Simulation summary

crystal & space group & case & method & remark & result \\
\hline
LaGa & No. 11 & - & LDA & - & DOS near E_F (about ±0.4 eV) 1.024 states/eV per atom \\
W7Ge & Pm-3 & on the lattice of V7Ge & rVV10 & - & DOS near E_F (about ±0.2 eV) 0.518 states/eV per atom \\
Cd2AlPO2 & No. 36 & - & PBEsol & - & bulk modulus 92 GPa \\
Ba2Ga & I4/mmm & - & PBEsol+D3+SOC & - & DOS near E_F (about ±0.2 eV) 0.716 states/eV per atom; mean Fermi velocity ⟨v_F⟩ 4.821 10⁵ m/s \\
BaAgS2 & P4/mmm & - & r²SCAN & - & DOS near E_F (about ±0.4 eV) 0.352 states/eV per atom; ω_max(Γ) of the simulation cell 293.6 cm⁻¹ \\
MgNi & P4/mmm & - & MS2 & - & DOS near E_F (about ±0.2 eV) 0.342 states/eV per atom; mean Fermi velocity ⟨v_F⟩ 6.151 10⁵ m/s \\
ZrZnNi4 & No. 216 & external pressure of 2.5 GPa & PBEsol & - & average volume per atom 12.3 A^3/atom \\
GaBP2 & No. 156 & (10-10) in-plane biaxial strain of +2.4%, no out-of-plane cell relaxation & r²SCAN & - & calculated energy band gap 0.42 eV \\
full-Heusler Ba2AuSb & - & - & HSE06 & - & unit-cell parameter a 8.276 angstrom; density 6.953 g/cm^3; mean nearest-neighbor separation 3.584 angstrom \\
NS2O & No. 2 & - & DD-r²SCANH & - & calculated energy band gap 3.98 eV \\
wurtz-kesterite Ag2ZnSiS4 & - & (010) biaxial strain, ε = +1.5% & r²SCAN & - & energy relative to the unstrained structure 2.769 meV per atom; average in-plane stress (tensile positive) 1.413 GPa \\
VMo4 & No. 166 & - & HISS & - & average volume per atom 14.8 A^3/atom \\
ScGaSe2O6F2 & No. 6 & - & SevenNet-0 (machine-learned potential) & - & average volume per atom 13.9 A^3/atom \\
PuCl3 & No. 176 & (0001) in-plane biaxial strain of +4.5%, no out-of-plane cell relaxation & PBEsol & doubtful & calculated energy band gap 0.00 eV \\
In4AuAs5 & Imm2 & - & PBEsol & - & formation enthalpy -0.06 eV/atom \\
ordered Rb3TeSe0.5S0.5 & No. 143 & - & r²SCAN & - & lowest optical phonon frequency at Γ (imaginary shown as negative) 50.15 cm⁻¹ \\
Sc4P3Se & No. 221 & - & HSE06 & - & formation enthalpy -1.77 eV/atom \\
LaNi2PC & No. 63 & using the LaNi2PN cell parameters & optPBE-vdW & - & DOS near E_F (about ±0.2 eV) 0.763 states/eV per atom \\
NbRuCo2 & No. 123 & shear strain of +4.5% between the [001] and [110] directions & LDA & - & DOS near E_F (about ±0.2 eV) 1.029 states/eV per atom; mean Fermi velocity ⟨v_F⟩ 3.362 10⁵ m/s; energy relative to the unstrained structure 14.68 meV per atom; shear stress component 8.555 GPa \\
TiRuPtCu & No. 47 & - & r²SCAN+rVV10 & - & DOS near E_F (about ±0.2 eV) 0.883 states/eV per atom; mean Fermi velocity ⟨v_F⟩ 2.719 10⁵ m/s \\
ilmenite NiTiO3 & R-3 & -1% uniaxial strain along [0001] & HSE06 & not the ground state & average transverse strain 0.227 % \\
YNbO4 & No. 13 & - & r²SCAN+D3(BJ)-ATM & - & formation enthalpy -3.49 eV/atom \\
Nb2CuAl & No. 139 & - & HSE06 & - & calculated energy band gap 0.00 eV \\
ordered Hf4GaSi0.5Ge0.5 & No. 89 & - & PBEsol & - & isotropic aggregate V_P 4.458 km/s; transverse elastic wave velocity in the polycrystal 2.579 km/s; Debye temperature Θ_D from the average sound velocity 320.5 K \\